Simulation summary

| compound | space group | method | result |
|---|---|---|---|
| Ga4Al3P3Sb4 | R3m | SevenNet-l3i5 (machine-learned potential) | K_0 54 GPa |
| AlBP2 | P-4m2 | TPSSh | atomic volume 16 Å³ per atom |